Computed values

WNi (Pmm2), -1.5% biaxial strain in the (001) plane, other dimensions held by LDA -> average DOS within approximately ±0.2 eV of the Fermi level 0.882 states/eV per atom
Sr2RuO2S2 (I4/mmm), +1.5% biaxial strain in the (110) plane by PBEsol -> magnetic moment per atom 0.26 μ_B/atom
CoCu (P4/mmm) by PBEsol -> cell volume per atom 10.9 Å³ per atom
W₃NbO₈ (P2/m) by PBE -> average DOS within approximately ±0.4 eV of the Fermi level 0.365 states/eV per atom